First-principles data

formula	space group	method	phonon-corrected volume V at room temperature from the r2SCAN meta-GGA [Å^3/atom]
PtTiO4	I41md	r²SCAN, at 300 K with vibrations	10.79
Sc8O	P-3m1	r²SCAN, at 300 K with vibrations	22.07
Ca6HfO8	Fm-3m	r²SCAN, at 300 K with vibrations	14.62
Eu3Ag2In9	Immm	r²SCAN, at 300 K with vibrations	26.01